First-principles data

When Au4MnHf in P4/mmm (at 16 GPa) is calculated with DFT-r2SCAN, the DOS within ~0.2 eV of E_F is 0.354 states/eV per atom, the spin polarization near E_F is 12.40 % and the largest single-site spin moment (m_max) is 4.181 Bohr magnetons. When Sc2IrCu in Fm-3m is calculated with v2-sregTM, the DOS within ~0.2 eV of E_F is 0.589 states/eV per atom and the mean Fermi speed is 4.880 10⁵ m/s. When Pt3Cd in Pm-3m (-0.8% biaxial strain in the (001) plane) is calculated with DFT-PBEsol, the DOS within ~0.2 eV of E_F is 0.892 states/eV per atom, the mean Fermi speed is 4.421 10⁵ m/s, the strain energy is 1.257 meV/atom and the avg. in-plane stress (+ = tension) is -1.674 GPa. We ran vdW-DF-cx on CaMg3 in P63/mmc (on the lattice of Mg3Y) and found that its DOS within ~0.2 eV of E_F is 0.625 states/eV per atom. When NbW2Si6 in Fmmm is calculated with rMS-RPBEl, the DOS within ~0.2 eV of E_F is 0.267 states/eV per atom. When ZrTiFe4 in F-43m is calculated with AM05 (remark: doubtful), the DOS within ~0.2 eV of E_F is 1.066 states/eV per atom, the spin polarization near E_F is -14.35 % and the largest single-site spin moment (m_max) is 1.680 Bohr magnetons. When Zr3Mg in Cmcm is calculated with DFT-HSE06, the DOS within ~0.2 eV of E_F is 0.731 states/eV per atom. When CuTi2Ge in P4/mmm is calculated with optB88-vdW, the DOS within ~0.2 eV of E_F is 1.009 states/eV per atom and the mean Fermi speed is 2.553 10⁵ m/s. We ran DFT-PBEsol on fluorite-type Sn2Pt (+1% biaxial strain in the (111) plane) and found that its DOS within ~0.2 eV of E_F is 0.355 states/eV per atom, its mean Fermi speed is 8.673 10⁵ m/s, its strain energy is 1.912 meV/atom and its avg. in-plane stress (+ = tension) is 1.403 GPa. We ran PBEsol+SOC on Pd2Co5Mn in I4/mmm and found that its DOS within ~0.2 eV of E_F is 1.065 states/eV per atom, its largest single-site spin moment (m_max) is 3.263 Bohr magnetons and its magnitude of the largest atomic orbital magnetic moment is 0.096 Bohr magnetons. We ran DFT-HSE06 on VNbB2 in Amm2 and found that its DOS within ~0.2 eV of E_F is 0.211 states/eV per atom, its mean Fermi speed is 5.099 10⁵ m/s, its G_Hill is 227.1 GPa, its Young's modulus (Voigt–Reuss–Hill average) is 540.2 GPa, its Poisson's ratio (Voigt–Reuss–Hill average) is 0.189 and its longitudinal wave speed c_L in a polycrystal is 9.338 km s⁻¹. When PbMn4Nb in F-43m is calculated with DFT (LDA), the DOS within ~0.2 eV of E_F is 1.361 states/eV per atom, the spin polarization near E_F is 15.16 % and the largest single-site spin moment (m_max) is 0.689 Bohr magnetons. When Al2NiTi in Cmcm (on the lattice of ScNiAl2) is calculated with DFT-r2SCAN, the DOS within ~0.2 eV of E_F is 0.653 states/eV per atom. We ran LAK on InPt2Mg in I4/mmm (+3% biaxial strain in the (001) plane) and found that its DOS within ~0.2 eV of E_F is 0.422 states/eV per atom and its mean Fermi speed is 7.237 10⁵ m/s. When ZrTiSn in P4/nmm is calculated with optB88-vdW, the DOS within ~0.2 eV of E_F is 0.981 states/eV per atom. When SnCd3Se2Te2 in Fmm2 is calculated with DFT (LDA), the DOS within ~0.2 eV of E_F is 0.197 states/eV per atom.